Task: estimate the hybrid DFT (HSE06) result for the Ag3Cu7(101) surface in P4/mmm (d_slab = 11.2 Å) (remark: doubtful).
Answer: electronic density of states near the Fermi level (within about 0.2 eV) 0.229 states/eV per atom

Q: What does hybrid DFT (HSE06) give for a sheet of Ge4SSe3 in P21/m (1 layer)?
A: The conduction band minimum below the vacuum level is 3.2 eV.

Task: estimate the DFT (r2SCAN) result for germanium-site titanium in kesterite copper zinc germanium sulfide (1/4 substitution).
Answer: lattice parameter a 5.314 Å, lattice parameter c 10.54 Å, average distance from the dopant site to its 4 nearest neighbors 2.293 Å and per-atom volume change ΔV/V_0 0.409 %

Q: What does MACE-MPA-0 (machine-learned potential) give for bismuth-site antimony in cubic potassium bismuthide in Fm-3m (1/8 substitution)?
A: The ΔE_sub is -0.1 eV.